r²SCAN run on Aurivillius-phase Bi2W2O9 (space group Pbcn, no. 60) finished: density = 8.73 g/cm3, ΔE vs. competing phases = -4 meV/atom, E_coh = 5.54 eV per atom
r²SCAN run on FeSiB (space group C2/m, no. 12) finished: highest magnetic moment on any atom = 1.08 Bohr magnetons, magnetisation μ0M = 0.00 T, Fermi-level spin polarization magnitude = 0.00 %, ferromagnetic stabilization energy relative to the lowest competing magnetic order = -44 meV per magnetic atom
G₀W₀@r2SCAN run on WNi2 (space group Immm, no. 71) finished: G0W0 quasiparticle lifetime of electrons 2 eV above the Fermi level = 6.8 fs, electron IMFP at 2 eV (G0W0) = 3.15 nm, electron IMFP at 5 eV (G0W0) = 1.6 nm, inelastic lifetime τ of 2 eV holes in the G0W0 approximation = 5.3 fs, G0W0 hole inelastic mean free path at 2 eV = 1.1 nm
r2SCAN+U run on mullite-type Bi2Fe2Al2O9 finished: calculated bandgap energy = 2.68 eV
HSE06, with r2SCAN's spin-orbit correction run on NaInSe2 (space group R-3m) finished: calculated absorber energy bandgap (Eg) in the photodiode = 1.79 eV
r²SCAN run on antiperovskite Sc3InC (space group Pm-3m) finished: modulus of rigidity = 89 GPa, tensile modulus = 208 GPa
r2SCAN+rVV10 run on CaSb2Te4 (space group R-3m, no. 166) finished: bulk modulus = 32 GPa
phonons alone in r2SCAN, at 300 K run on SrPdCu (space group Pnma, no. 62), spin-orbit: if heavy finished: ρph(300 K) from r2SCAN with any SOC correction = 12.76 μΩ-cm, conduction-electron mean free path at 300 K calculated with r2SCAN plus any correction for spin-orbit interaction = 14.8 nm
optB86b-vdW run on Cu2HgSnSeS3 (space group Cm, no. 8) finished: calculated bandgap energy = 0.00 eV
perturbation theory (r2SCAN) run on HgBeSe2 (space group I-42d, no. 122), temperature: 600, bands: hse06, carriers: holes, doping: 19 finished: ε∞ used in AMSET = 7.9
HSE run on Dy2MgTiO6 (space group P2_1/c, no. 14) (remark: 4f levels left out) finished: calculated bandgap energy = 5.01 eV
r²SCAN run on LiCdGe (space group P-6m2, no. 187) finished: net magnetic moment μ = 0.00 μB per atom
AMSET (on r2SCAN's bands) run on distrontium stannate (space group P4_2/ncm, no. 138) finished: electron mobility in the photodiode = 56.5 cm²/Vs, hole mobility in the photodiode = 2.1 cm²/Vs
Meep, on PBEsol run on Co2GeAs (space group P21/c), gap: HSE06, wavelength: 365, period: 100, width: 30, height: 150 finished: wire grid polarizer contrast ratio at 365 nm = 38.1 dB, wire-grid transmission for the passed polarisation at 365 nm = 63 %
r2SCAN, from the optical spectrum run on Ca2PrRh (space group Cmcm) finished: ħω_p (Drude) = 1.93 eV
r2SCAN+rVV10 run on ordered MoTe0.5Se1.5 (space group P3m1, no. 156) finished: κph,a (300 K, r2SCAN BTE) = 38.33 W/(m·K), BTE-calculated b-direction phonon thermal conductivity κph at 300 K in r2SCAN = 38.33 W/(m·K), κL,c(300 K) from DFT (r2SCAN) + phonon BTE = 1.75 W/(m·K), r2SCAN BTE mean free path Λ50 at 50% thermal conductivity accumulation at 300 K = 110.1 nm, isotopically pure average lattice thermal conductivity at 300 K (r2SCAN, BTE) = 28.23 W/(m·K), τ_4ph⁻¹/τ_tot⁻¹ for heat-carrying modes (r2SCAN-BTE, T = 300 K) = 2.8 %